Calculated properties

1. amorphous SiO2 with 4.1 OH per nm², reaction O-H* + (O)2GaEt* → (O)3Ga* + C2H6 (later ligand exchange; following O-H* + GaEt3 → O-GaEt2* + C2H6 and then O-H* + O-GaEt2* → (O)2GaEt* + C2H6; the grafted Ga is bonded to two O of the surface), 1.45 nm² cell: r2SCAN+rVV10 (remark: one patch of a glass that a learned potential made) q_Bader of the reacting O atom at the TS -1.48 e, q_Bader of the reacting H atom at the TS 0.45 e, q_Bader of the reacting Ga atom at the TS 1.89 e, q_Bader of the reacting C atom at the TS -0.47 e
2. hydroxylated α-Al2O3(0001), with 15.3 bridging OH per nm², reaction O-H* + O-ZrCl3* → (O)2ZrCl2* + HCl (later ligand exchange; following O-H* + ZrCl4 → O-ZrCl3* + HCl; the grafted Zr is bonded to one O and two OH of the surface), 1.37 nm² cell: r2SCAN+rVV10 (remark: other bonds change too) q_Bader of the reacting O atom at the TS -1.47 e, q_Bader of the reacting H atom at the TS 0.43 e, q_Bader of the reacting Zr atom at the TS 2.54 e, q_Bader of the reacting Cl atom at the TS -0.46 e
3. amorphous HfO2 surface with an OH density of 6.7 nm⁻², reaction O-H* + Ru(tmm)(CO)3 → O-Ru(CO)3(tmm·H)* (Ru(tmm)(CO)3 = tricarbonyl(trimethylenemethane)ruthenium) at a full inhibitor layer of acetylacetone (enol) (bound by Hacac + OH* → C5H7O2* + H2O; 3.3 per nm²), in-plane cell area 1.19 nm²: r2SCAN+rVV10 (remark: a surface atom is drawn up, over an unknown barrier; an unconfirmed saddle; one patch of a glass that a learned potential made) Bader partial charge on the reacting O atom in the transition-state structure -1.19 e, Bader partial charge on the reacting H atom in the transition-state structure 0.43 e, Bader partial charge on the reacting Ru atom in the transition-state structure 1.05 e, Bader partial charge on the reacting C atom in the transition-state structure -0.17 e